DFT results

Task: estimate the PET-OMat-S (machine-learned potential) result for Al$_{6}$AsP$_{5}$ (P3m1, no. 156).
Answer: lowest optical-branch frequency at the BZ center (negative for an imaginary mode) 55.58 cm-1

Task: estimate the PET-OMAD-S+D3(BJ) (machine-learned potential) result for ordered In$_{0.5}$Ga$_{0.5}$S (R3m, no. 160).
Answer: lowest optical-branch frequency at the BZ center (negative for an imaginary mode) 58.17 cm-1